Task: estimate the optB88-vdW//rev-vdW-DF2 result for (CH3)3CNH2* → (CH3)3CNH* + H* on the Si-terminated TaSi2(10-12) surface (remark: the same calculation in rev-vdW-DF2 missed its lab check).
Answer: reaction barrier measured from the adsorbed reactant 0.97 eV and ETS relative to the gas-phase reactant -0.23 eV

Q: What does DD-PBE0 on HSE06 geometries give for Ni on Si's site in 4H-SiC (P63mc) (4H polytype, charge -2, spin 1, on the hexagonal site of Si, about C3v symmetry, nucleus: Ni with 4 C at 2.01 to 2.03 Å, part of the defect and with the most spin)?
A: The Voronoi spin population of the atom is 1.413 electrons.

Q: What does r2SCAN+rVV10 give for the Ru/o-Hf0.5Zr0.5O2/Ru stack in short circuit ((111)-oriented Pca2_1 film, (0001)-oriented metal) (6 cation planes thick, ordered alloy, hcp Ru strained to fit the film, abrupt single-domain model, polarization counted from cubic fluorite, with 1/4 O added for each outermost cation at its top interface, polarized toward the top interface, at the interface that the polarization points toward) (remark: not checked against measurements)?
A: The 2D density of Zr(film)···Ru(electrode) close contacts is 13.3 per nm², the smallest interatomic separation between film-side Zr and electrode-side Ru is 3.13 Å and the mean contact distance between the film's zirconium and the electrode's ruthenium atoms is 3.32 Å.

Q: What does r2SCAN-D4//ωB97X-D3(BJ) give for the gas-phase dissociation ZrCp(OH)3 → ZrCp(OH)2 + OH (remark: not checked against measurements)?
A: The bond dissociation energy D_0 is 4.95 eV.

Q: What does optB88-vdW//rev-vdW-DF2 give for Nb4O5 (No. 137) (remark: not checked against measurements; open d shells are described poorly without a U)?
A: The enthalpy of formation is -2.4 eV atom⁻¹.

Q: What does one-shot HSE06 on r2SCAN+rVV10 orbitals and geometries give for a t-ZrO2 (112) slab in vacuum (P42/nmc, 8 cation layers) (indexed using lattice constants 3.6 × 3.6 × 5.2 Å, O-to-N exchange, 1 × (3 O out, 2 N in) per face per lateral cell of 37 Å²) (remark: not checked against measurements; it may have no barrier to the lower form; only metastable; the k-mesh can miss a band edge)?
A: The electron affinity from the bulk band edge for the surface with the higher vacuum level is 1.05 eV and the electron affinity measured from the bulk EC to the lower of the two surface vacuum levels is 0.87 eV.

Q: What does transition-state theory on optB88-vdW//r2SCAN+rVV10 give for tetrakis(dimethylamido)hafnium adsorbed on a full inhibitor layer of ethanethiol (bound by EtSH → C2H5S* + ½ H2; 6.1 per nm²), less one molecule per cell, on clean W(110) (lateral cell area: 1.48 nm²) (remark: not checked against measurements; with estimated vibrations)?
A: The decadic logarithm of the molecular desorption rate constant in s⁻¹ at 150 °C is 11.9.

Q: What does ωB97X-D3(BJ) (ωB97X-V for some structures) give for the gas-phase oxidative addition Ru(cymene) + H2O → RuH(cymene)(OH) (cymene: p-cymene)?
A: The ΔS‡(298 K, 1 bar) relative to separated reactants on the singlet surface is -163.9 J/(mol K) and the ZPVE term in the enthalpy barrier for the singlet channel with respect to infinitely separated reactants is -0.2 kJ/mol.

Task: estimate the rev-vdW-DF2 result for the reaction SiH3F* → SiH3* + F* on Mo(321) (remark: this method missed its lab check; it probably has a faster way to split; only an estimate, as no saddle converged).
Answer: reaction barrier measured from the adsorbed reactant 0.65 eV and ETS relative to the gas-phase reactant -1.66 eV

Task: estimate the RPBE//rev-vdW-DF2 result for cyclo[CH(O)CHCHCHCH]_ad + O_ad → cyclo[CCH(O)CHCHCH]_ad + OH_ad on the (10-15) surface of Ru (remark: not checked against measurements).
Answer: reaction energy with each species adsorbed separately 0.74 eV

Q: What does r2SCAN on HSE06 geometries give for a P-on-O substitution in InGaZnO4 (indium gallium zinc oxide) (No. 10) (Ga and Zn ordered in rows, charge +2, spin 1/2, on the O site with 2 Ga and 2 Zn at a mean 2.03 Å, about C1 symmetry, nucleus: O with 1 P at 1.61 Å and 1 In at 2.20 Å, 1.61 Å from the atom with the most spin) (remark: this charge is never the stable one; in a test radical the isotropic part was over 25% off the all-electron value)?
A: The isotropic hyperfine interaction with the oxygen-17 nucleus is -26.8 MHz and the anisotropic ¹⁷O hyperfine coupling constant b (A∥ = a + 2b) is -17.8 MHz.

Task: estimate the r2SCAN+rVV10 result for wurtzite AlN alloyed with Mg and Hf at 16.7% and 16.7% of the cation sites, respectively (single-domain (0001) epitaxial film, -3% biaxial strain, alloy modeled by one Al32Mg8Hf8N48 SQS).
Answer: clamped-ion piezoelectric coefficient e33 -0.63 C/m2, e33 − e33^(0), with e33^(0) the clamped-ion term 2.14 C/m2 and unrelaxed-ion elastic constant C33 448 GPa